Calculated properties

Formula  Case  Theory  Remark  Average polar displacement of Mg along a [Å]  avg. Mg polar shift ∥ b [Å]  Average c-axis polar displacement of magnesium atoms [Å]  Polarization estimated from nominal ionic charges [μC/cm²]
rock-salt MgO with 1 Sc on Mg sites and 1 N on O sites in a 16-formula-unit supercell  lowest-energy configuration found, zero stress, space group I4mm, pseudocubic axes with a ≤ b ≤ c  GGA-PBEsol  not checked against measurements; includes local shifts around the defects  0.000  0.000  0.004  2.2